Compound  Case  Functional  Remark  Result
gaseous Si(O)Me⁻  singlet, anion of: methyloxosilicon  ωB97X-D3(BJ)  -  internuclear separation R(Si–O) 1.564 Å; internuclear separation R(Si–C) 1.968 Å; θ(C–Si–O) 107 °
F on O's site in amorphous In-Ga-Zn oxide (In:Ga:Zn = 2:1:3)  at an O site originally bonded to Zn at 1.98 Å, Zn at 2.08 Å, In at 2.17 Å, In at 2.22 Å, Fermi level at the conduction band minimum, against ½F2 and ½O2  DD-PBE0  a learned potential made the glass; not checked against measurements; one site in one model  energy of formation for charge state +1 -0.80 eV; energy of formation for charge state -1 0.92 eV
one HCl molecule on free-standing monolayer h-BN with a ten-atom hole (two fused rings) whose 8 rim atoms each carry one H  the relaxed defect's two sides differ, and one is called the upper, in its physisorption well on the upper side  r2SCAN+rVV10  -  maximum atomic displacement in the sheet 0.41 Å; total magnetization 0.00 Bohr magnetons
aqueous cleavage of the Ge-H bond of GeH(GeH3)2-H (a cluster model of germanium) by OH⁻ with N(CH3)4⁺  direct mechanism with no adduct intermediate, 3 additional explicit waters, preformed etchant complex at 1 mol/L  ωB97M-V/C-PCM//B3LYP-D4  this method missed its lab check  relative Gibbs energy of the pre-reactive complex (25 °C, separated reactants as zero) 34.8 kJ mol⁻¹; relative free energy of the post-cleavage intermediate carrying a new group on its center (25 °C, sum of isolated reactants set to zero) 106.9 kJ mol⁻¹; free energy of the product complex with respect to the isolated reactants at 25 °C 14.0 kJ mol⁻¹
zinc-blende aluminum arsenide  Ge(As), charge state -1  r²SCAN  -  diagonal element of the isotropic on-site force-constant matrix of Ge 12.0 eV/Å²
pristine am-InGaZnO4 surface  Al atom (bonded to 2 C and Cl, and to O of the surface) of intact adsorbed AlMe2Cl, surface coverage 0.86 nm⁻²  PBEsol ΔSCF on r2SCAN+rVV10 geometries  not checked against measurements; one small patch, and a learned potential made the glass; at best metastable, as a reacted form is lower  Al 2p3/2 core-electron binding energy shift (ΔCEBE) relative to Al attached to 2 C and Cl in an isolated (CH3)2AlCl molecule -1.39 eV
adsorbed atomic Cl on substrate-free monolayer WSe2  coverage of 0.66 nm⁻²  r2SCAN+rVV10  -  q_ads (Bader, net) -0.40 e; ΔE_vac on adsorption 0.53 eV; absolute Hirshfeld spin moment of the adsorbate 0.46 Bohr magnetons
Cl on O's site in a stack of amorphous HfO2 between Ti3AlC(001) electrodes  1.9 Å from the electrode's outer plane at interface 1, at a site bonded to 1 Al + 2 Hf, 7.2×10¹³ per cm²  HSE06  one site in one model; run without spin  ΔN_Bader of the electrode due to the defect (positive for electrons gained) 0.21; Bader effective charge of the Cl atom (negative = electrons gained) -0.90 e
H-terminated 4H-SiC(0001) (one H per surface Si atom)  band of the Hf-Cl stretch of Cl bonded to Hf (mixed with the motion of the slab's own bonds; 2 modes per cell) at the reacting site after the step Si-H* + HfCl4 → Si-HfCl3* + HCl, computational cell 1.0 nm² in area  PBEsol  the product may have lower forms  mean internuclear distance r of the bonds taking part in the stretch 2.313 Å
polar orthorhombic (Pca21) HfO2 with uncompensated vacancies on 3.12% of the O sites  (111) film at -2% biaxial strain, Hf32O62 cell  r2SCAN+rVV10  -  average dynamical charge of Hf, Born (transverse) 5.13 e; average dynamical charge of O, Born (transverse) -2.65 e
O3/monolayer MoS2, freestanding  coverage 0.72 per nm², reacted: split into O (on S) and O2 (unbound), 1 O-O bond opened  r2SCAN+rVV10  not checked against measurements; other products may be lower  reactive adsorption energy E_ads vs. gas-phase adsorbate (more negative = stronger binding) -2.50 eV
a shorted capacitor of polar (Pca21) Hf0.5Zr0.5O2 (001) between Mo(110) electrodes  8 cation planes thick, ordered alloy, bcc Mo strained to fit the film, abrupt single-domain model, polarization counted from cubic fluorite, polarized from bottom to top, with one O vacancy between cation planes 7 and 8 from the bottom, on a site that is fourfold in the bulk, one per 79 Å², neutral cell, planes counted from the interface that the polarization points away from  r2SCAN+rVV10  not checked against measurements  layer-averaged cation Bader charge (cation layer 1) 2.45 e; layer-averaged cation Bader charge (cation layer 2) 2.67 e; layer-averaged cation Bader charge (cation layer 3) 2.67 e; layer-averaged cation Bader charge (cation layer 4) 2.67 e; layer-averaged cation Bader charge (cation layer 5) 2.67 e; layer-averaged cation Bader charge (cation layer 6) 2.67 e